r²SCAN gives ScMg4Pd15 intermetallic [P4/mmm] an electrons per atom (filled shells, Sc 3d) of 1.7, a band centre from the Fermi level (filled shells, Sc 3d) of -2.65 eV, an electrons per atom (filled shells, Pd 4d) of 9.4 and a band centre from the Fermi level (filled shells, Pd 4d) of -2.60 eV.
r2SCAN+rVV10 gives BaScSe3 [C2/m] an electrons per atom (filled shells, Ba 5p) of 6.0, a band centre from the valence band top (filled shells, Ba 5p) of -12.44 eV, an electrons per atom (filled shells, Sc 3d) of 1.7, an electrons per atom (filled shells, Se 4p) of 4.9 and a band centre from the valence band top (filled shells, Se 4p) of -1.85 eV.